Simulation summary

Formula, Symmetry, System, Method, Remark, Substitution energy [eV]
FeNiGa2, "P4/mmm, #123", "zinc-on-iron substitution (Zn(Fe)), 1-in-8 replacement", GGA-PBEsol, "doubtful: the cells may be in different spin or electronic states, so their differences needn't come from the stated change", 0.62
NbMo3S4Se4, "Pmm2, #25", "chlorine-on-sulfur substitution (Cl(S)) (next to 3 Mo), 1-in-16 replacement", HSE06+D3(BJ), doubtful: it includes the strain energy of another functional's geometry, 0.28
LiLa2FeO6, "R-3, #148", "ruthenium-on-iron substitution (Ru(Fe)), 1-in-4 replacement", GGA-PBEsol, not the ground state, 1.11
Ca2Mg3Ir, "P6_3/mmc, #194", "zirconium-on-calcium substitution (Zr(Ca)), 1-in-12 replacement", HSE, -, -0.01
Sr2Pd3InGe4, "C222, #21", "antimony-on-germanium substitution (Sb(Ge)) (site 2 of 3), 1-in-12 replacement", optB88-vdW, doubtful: it includes the strain energy of another functional's geometry, -0.02
Sc2Ag3Ga2, "C2/m, #12", "zinc-on-gallium substitution (Zn(Ga)), 1-in-8 replacement", HSE, -, 0.40
ordered Mg0.5Zn0.5Al2O4, "R3m, #160", "nitrogen-on-oxygen substitution (N(O)) (next to 2 Al, 1 Mg and 1 Zn), 1-in-16 replacement", HSE, doubtful: it includes the strain energy of another functional's geometry, 5.71
double perovskite Cs2NaLaCl6, -, "potassium-on-sodium substitution (K(Na)), 1-in-4 replacement", DFT-LDA, -, 0.27
Nb3Cr3C, Fd-3m, "Ti substituting for Cr (6-fold site), 1 in 12", r²SCAN, -, -0.08
Ta3TiV2C6, "P3m1, #156", "boron-on-carbon substitution (B(C)) (site 2 of 6), 1-in-24 replacement", r²SCAN, "doubtful: the cells may differ in a second way, such as a distortion that only some of them made, so their differences needn't come from the stated change", 0.59
Ba2UMnO6, "Fm-3m, #225", "tungsten-on-uranium substitution (W(U)), 1-in-4 replacement", r²SCAN, doubtful: it includes the strain energy of another functional's geometry, 3.02
MgPtAl5, "P4/mmm, #123", "zinc-on-aluminum substitution (Zn(Al)) (11-fold site), 1-in-20 replacement", BEEF-vdW, doubtful: it includes the strain energy of another functional's geometry, 0.16
Cu3Au-type NbIr3, -, "tin-on-iridium substitution (Sn(Ir)), 1-in-24 replacement", GGA-PBEsol, -, 1.40
BaCu6As2, "P4/mmm, #123", "phosphorus-on-arsenic substitution (P(As)), 1-in-8 replacement", SevenNet-l3i5 (machine-learned potential), -, -0.29
Ti2Sn2S5Se3, Cm, "N substituting for S (site 3 of 4), 1 in 10", DFT-LDA, doubtful: it includes the strain energy of another functional's geometry, 1.51
MgAg2InF7, Imma, "Al substituting for In, 1 in 4", GGA-PBEsol, -, -4.30